1. GaNbO$_4$ (space group F$\bar{4}$3m): WC enthalpy of formation -2.23 eV per atom